First-principles data

* Si dangling bond back-bonded to three N atoms near the Si3N4/GaN(1-100) interface, 5.0 Å into the a-Si3N4 from interface 2: HSE06 hybrid DFT (remark: one site in one model; one charge is only metastable; this method missed its lab check) (+1/0) charge transition level above the VBM of GaN 3.59 eV, (+1/-1) charge transition level above the VBM of GaN 3.50 eV, (0/-1) charge transition level above the VBM of GaN 3.41 eV